PBE0-D3(BJ)/SMD//B3LYP-D4 gives Si–C bond cleavage in the low-k organosilicate cluster model Si(OH)3–CH3 by two HF molecules in aqueous solution (with 3 extra water molecules treated explicitly, 1 mol L⁻¹ preassembled etchant, via an associative pathway) (remark: this method missed its lab check) a Gibbs energy barrier at 25 °C (largest rise from the reactants or any minimum reached first) of 164.4 kJ/mol and a log10 of the Eyring rate per bond in s⁻¹ (25 °C, 1 mol/L of preassociated etchant) of -16.0.